| Formula | Space group | System | Functional | Remark | Result |
|---|---|---|---|---|---|
| Ag₂TlCsBr₄ | I222 | - | PET-OMat-S (machine-learned potential) | - | lowest optical phonon at the zone centre (negative if imaginary) 17.80 cm⁻¹ |
| Ni₃Pd₃Pt₂ | Pmmm | - | HSE | doubtful | formation energy -0.25 eV per atom |
| In₅C₃N | P6₃mc | - | r²SCAN | - | reflectance at 589 nm 34.50 %; refractive index at 589 nm 3.716; extinction coefficient at 589 nm 0.675; refractive index at 193 nm 1.911; extinction coefficient at 193 nm 1.887 |
| Al₅CoAg₄ | P4/mmm | - | MACE-MPA-0 (machine-learned potential) | - | elastic constant C44 15.73 GPa; Poisson's ratio (Hill average) 0.382; longitudinal speed of sound in a polycrystal 4.323 km/s; transverse speed of sound in a polycrystal 1.892 km/s; elastic Debye temperature 254.8 K |
| NaLaRuH6 | F-43m | - | WC | - | volume 10.5 Å³ per atom |
| AgCuZn4 | C2/m | - | r²SCAN | - | volume 14.0 Å³ per atom |
| Cd₄ZnS₃Se₂ | R3m | - | HSE | - | calculated smallest direct gap 1.733 eV |
| PbFe₂Si | P4/mmm | - | MACE-MPA-0 (machine-learned potential) | - | volume 15.8 Å³ per atom |
| Hf3PtS6Se2 | C2/m | - | LDA | - | calculated smallest direct gap 0.659 eV |
| AlGaPAs | P3m1 | +3% biaxial strain in the (0001) plane, other dimensions held | LDA (VWN) | - | hole mass (harmonic mean over directions) 0.158 m_e |
| Co3Pt8 | C2/m | - | SOGGA | - | magnetic moment 0.75 μB per atom |
| Sc₂Se₂Te | Immm | - | r²SCAN | - | volume 27.0 Å³ per atom |
| Al₅Rh₃Pt₂ | P4/mmm | - | MACE-MPA-0 (machine-learned potential) | - | lowest optical phonon at the zone centre (negative if imaginary) 50.08 cm⁻¹ |
| Fr₃HF₂ | P3̄m1 | - | r²SCAN | - | elastic Debye temperature 125.1 K |
| C₁₄H₁₂N₂Se₄ | P1̄ | at 2 GPa | GW (G₀W₀@HSE06) | - | calculated smallest direct gap 1.957 eV |
| NiPt₉Mg₂ | P4/mmm | - | optB86b-vdW | - | formation energy -0.42 eV per atom |